r2SCAN meta-GGA gives hydrogen interstitial defect in a-Sn-Zn-O, Sn/Zn = 1/1 (charge +1, as a hydroxyl whose O is bonded to Zn at 2.04 Å, Zn at 2.19 Å, Sn at 2.24 Å, with the next O 2.2 Å from H) (remark: a learned potential made the glass; this method's wavenumbers just missed their lab check) a harmonic vibrational frequency of the O-H stretch of 3654 cm⁻¹, an O–H bond length of 0.972 angstrom and a QB(H) of 0.59 e.